Calculated properties

orthorhombic Pd3Bi2P (Cmcm) by r2SCAN → formation energy -0.27 eV/atom
orthorhombic ScCoSn3 (Cmmm) by r2SCAN → lightness in the CIE L*a*b* color space 77, CIELAB a* (+ red, − green) 3, CIELAB b* -1, C*_ab 3